Simulation summary

With DFT-r2SCAN, we obtain for Sb substituting for Se (next to 3 Mo) in NbMo3S4Se4 (Pmm2) (1 in 8) (remark: doubtful: it includes the strain energy of another functional's geometry) a substitutional energy of 2.03 eV.